{"compound": "YMg8Zn4", "space_group": "I4/mmm", "method": "r2SCAN", "smallest zinc–zinc separation d_min [Å]": 2.74, "shortest Mg–Zn distance [Å]": 2.80, "shortest Y–Mg distance [Å]": 3.35}
{"compound": "Sr2YNbO6", "space_group": "Fm-3m", "method": "r2SCAN", "shortest Nb–O distance [Å]": 1.98, "shortest Y–O distance [Å]": 2.19, "shortest Sr–O distance [Å]": 2.95}
{"compound": "β-KSiH3", "space_group": "Pnma", "method": "r2SCAN", "shortest Si–H distance [Å]": 1.53, "shortest K–H distance [Å]": 2.76}
{"compound": "Y2Al", "space_group": "P6_3/mmc, no. 194", "method": "r2SCAN", "shortest Y–Al distance [Å]": 3.04, "smallest yttrium–yttrium separation d_min [Å]": 3.34}